DFT results

r²SCAN with a full core hole run on non-crystalline InGaZnO4 formed by cooling at 3 kelvin per picosecond, O atom (neighbours Ga at 1.88 Å (which has 4 O), Ga at 1.90 Å (5 O), In at 2.10 Å (5 O)), defect-free, quenched sample 5, 1 eV broadening, energy scale calibrated to ZnO's measured peak (remark: such values missed their lab check; a learned potential made the glass) finished: onset of the O K-edge absorption (where the cross-section reaches 0.25 Mb) = 532.01 eV, centroid of the O K-edge absorption (over 528 to 548 eV) = 538.76 eV, peak energy of the O K-edge absorption (1st of 2 peaks) = 535.1 eV, peak energy of the O K-edge absorption (2nd of 2 peaks) = 538.3 eV